Computed values

We ran r2SCAN with HSE06 band edges on sulfur-site phosphorus (P$_\text{S}$) in NdCuS$_2$ (P2$_1$/c, #14) (4e site at (0.41, 0.12, 0.72), most favorable growth conditions for the defect) and found that its formation energy with Fermi level at valence band top (charge -1) is 2.09 eV.
When the (110) surface of rock-salt EuS (Fm-3m) (ending in half a plane of EuS over EuS) is calculated with r2SCAN+rVV10, the tensile surface stress averaged over directions is 0.3 N/m.
When C17H15IN2O (C2) is calculated with r2SCAN+rVV10, the theoretical band gap is 3.14 eV.
We ran r2SCAN on CaAuAl$_4$Ge$_2$ (10-11) (R-3m, #166) (terminated by Ca over Al and, on the other side, terminated by Al over Ge) and found that its mean surface energy is 1.16 J/m² and its mean tensile surface stress averaged over directions is 0.6 N/m.
When a strontium antisite on the potassium site (Sr$_\text{K}$) in K$_2$SrP$_4$O$_{12}$ (I-4, #82) is calculated with r2SCAN with HSE06 band edges, the transition level above valence band (+1/-1) is 5.67 eV and the transition level below conduction band (+1/-1) is 1.98 eV.
We ran DD-RSH-CAM on oxygen-site carbon (C$_\text{O}$) in zircon-type scandium(III) phosphate (remark: further charges may be stable) and found that its transition level above valence band (+4/+2) is 3.12 eV, its transition level below conduction band (+4/+2) is 5.75 eV, its transition level above valence band (+2/+1) is 3.32 eV, its transition level below conduction band (+2/+1) is 5.56 eV, its transition level above valence band (+1/0) is 3.78 eV and its transition level below conduction band (+1/0) is 5.09 eV.
We ran r2SCAN+rVV10 on MnPtSe$_4$ (P2/m, #10) and found that its exfoliation energy is 20.3 meV/Å², its exfoliation energy is 77 meV/atom and its layer ionisation energy is 5.59 eV.
We ran r2SCAN+rVV10 on a self-localized electron in thallium bismuth ditelluride (TlBiTe$_2$) (R-3m, #166) (remark: no self-trapped carrier was found) and found that its trapping energy is 0.00 eV.
We ran HSE06 on C on Si's site next to interstitial O in β-Si3N4 (P63/m) (remark: some electrons of C_Si–O_i(-6) may be the host's own; C_Si–O_i(-6) may not be converged; C_Si–O_i can rearrange into a lower defect) and found that its metastable transition level above valence band (-5/-6) is 5.66 eV and its metastable transition level below conduction band (-5/-6) is 0.11 eV.
We ran HSE06 on a phosphorus monovacancy (V$_\text{P}$) in CaCuP (P6$_3$/mmc, #194) (remark: further charges may be stable) and found that its transition level above valence band (+1/0) is 0.38 eV and its transition level below conduction band (+1/0) is 0.04 eV.
We ran r2SCAN+rVV10 on the (010) facet of indium sesquiselenide (In$_2$Se$_3$) (Cc, #9) (terminated by InSe$_2$ over Se) and found that its outer atoms move out from slab middle (In) is -0.41 Å.
We ran r2SCAN on Eu$_2$PdH$_4$ (100) (Pnma, #62) (terminated by a half-occupied layer of Eu$_2$H$_2$ over Eu, 3 H, Pd, Pd, 3 H, Eu and Eu$_2$H$_2$) (remark: The ionisation energy lies outside the usual range, so it may be wrong) and found that its outer atoms move out from slab middle (H) is -0.10 Å and its outer atoms move out from slab middle (Eu) is -0.28 Å.